compound, space group, system, theory, remark, result
Mg2O5Zn3, "I4/mmm, #139", (001) plane strained biaxially by +3%, r2SCAN, -, "E_strain 13.30 meV atom⁻¹; average in-plane normal stress (+ tensile, − compressive) 6.958 GPa"
H5KNa2Zn, "Immm, #71", (001) plane strained biaxially by -1.5%, PBEsol, -, "E_strain 1.318 meV atom⁻¹; average in-plane normal stress (+ tensile, − compressive) -1.136 GPa"
AlGe2Sb, "I-42d, #122", (001) plane strained biaxially by +0.8%, r2SCAN, -, "E_strain 1.072 meV atom⁻¹; average in-plane normal stress (+ tensile, − compressive) 0.805 GPa"
BGa3P4, "R3m, #160", -2% uniaxial strain parallel to [0001], PBEsol, -, E_strain 4.569 meV atom⁻¹; uniaxial stress σ (positive in tension) -4.076 GPa
IO6PtRb, "P312, #149", "+1.6% (11-20) biaxial strain, out-of-plane dimension fixed", PET-OMat-S (machine-learned potential), -, "E_strain 3.075 meV atom⁻¹; average in-plane normal stress (+ tensile, − compressive) 1.730 GPa"
lithium niobate-type MgO3Ti, -, +1% uniaxial strain parallel to [11-20], PBEsol, -, E_strain 0.768 meV atom⁻¹; uniaxial stress σ (positive in tension) 2.432 GPa
In5P4Sb, "I-4m2, #119", (001) plane strained biaxially by -3%, r2SCAN, -, "E_strain 14.09 meV atom⁻¹; average in-plane normal stress (+ tensile, − compressive) -2.827 GPa"
InSe, C2/m, -3% uniaxial strain along [001], rVV10, doubtful: it relaxed to a cell whose proportions differ from the given one's by over 8%, E_strain 0.936 meV atom⁻¹; uniaxial stress σ (positive in tension) -0.374 GPa
1T-Se2Sn, -, (0001) plane strained biaxially by +1.5%, r²SCAN+D3(BJ), -, "E_strain 4.540 meV atom⁻¹; average in-plane normal stress (+ tensile, − compressive) 1.821 GPa"
Cl4SSc4Se3, "Fmm2, #42", (001) plane strained biaxially by +1%, rVV10, -, "E_strain 1.863 meV atom⁻¹; average in-plane normal stress (+ tensile, − compressive) 1.196 GPa"
Ga3AlSb4, Amm2, +1.2% uniaxial strain along [001], SOGGA, -, E_strain 0.696 meV atom⁻¹; uniaxial stress σ (positive in tension) 0.699 GPa
I2Lu2Pb, "R-3m, #166", (0001) plane strained biaxially by -2.25%, r²SCAN+D3(BJ), -, "E_strain 8.880 meV atom⁻¹; average in-plane normal stress (+ tensile, − compressive) -1.819 GPa"
AlBN2, "P-4m2, #115", "+1.5% (110) biaxial strain, out-of-plane dimension fixed", TM, -, "E_strain 6.672 meV atom⁻¹; average in-plane normal stress (+ tensile, − compressive) 9.032 GPa"
Mg2NbPd3, "P4/mmm, #123", "+2% (100) biaxial strain, out-of-plane dimension fixed", vdW-DF, doubtful, E_strain 10.07 meV atom⁻¹
GaGe3Ti2, "Amm2, #38", (001) plane strained biaxially by +0.8%, HSE06, -, "E_strain 1.879 meV atom⁻¹; average in-plane normal stress (+ tensile, − compressive) 2.325 GPa"
Bi2O2Te, "I4/mmm, #139", +2% uniaxial strain parallel to [001], PET-MAD-S 1.6 (machine-learned potential), -, E_strain 2.097 meV atom⁻¹; uniaxial stress σ (positive in tension) 1.649 GPa